{"formula": "bare Ru(0001)", "case": "tricarbonyl(trimethylenemethane)ruthenium adsorbed on a full inhibitor layer of diethyl disulfide (bound by Et2S2 → 2 C2H5S*; 2.5 per nm²), 1.57 nm² cell, gas at 10 Pa", "xc": "transition-state theory on rev-vdW-DF2//r²SCAN+rVV10", "remark": "not checked against measurements; with estimated vibrations", "log10(θ) at adsorption-desorption equilibrium for the intact molecule, 250 °C, reactions ignored": -11.1}
{"formula": "pristine Mo(110)", "case": "MoCl5 adsorbed on a full inhibitor layer of FC6H4NH2 (bound by FC6H4NH2 → C6H5NF* + ½ H2; 2.6 per nm²), less one molecule per cell,, 1.54 nm² cell, gas at 10 Pa", "xc": "transition-state theory on r²SCAN+rVV10", "remark": "not checked against measurements; its electronic state is in doubt; with estimated vibrations", "log10(θ) at adsorption-desorption equilibrium for the intact molecule, 400 °C, reactions ignored": 0.0}